harmonic phonons in HSE06 (as a correction to r²SCAN's) run on W3VMg3Cs3O16 (R3c, rhombohedral), element: Mg (remark: relaxed again to a c axis 9% longer than its try's) finished: per-axis RMS thermal displacement of Mg atoms at 0 K from HSE06 = 0.0534 Å, per-axis RMS thermal displacement of Mg atoms at 298 K from HSE06 = 0.124 Å